[r2SCAN, against HSE06's band edges] CuScSe2 [P3m1], H_i: defect's donor level, below the conduction-band bottom = 0.87 eV, interstitial hydrogen's acceptor level above the valence-band top = 0.70 eV, defect's deepest level, from the nearer band edge = 0.70 eV
[r2SCAN] Y2Be2SiO7 [P21]: density = 4.36 g/cm³, energy above competing phases = 61 meV/atom, cohesive energy = 6.75 eV/atom; vs expt.: Y2Be2SiO7 (P-421m): density = 4280 kg/m³
[r2SCAN+rVV10] BaPbTe2 [R-3m]: net magnetic moment = 0.00 μB/atom
[r2SCAN+rVV10] alpha-Ta2C [P-3m1]: formation energy = -0.71 eV/atom; vs expt.: formation enthalpy = -51 kcal/mol (298 K)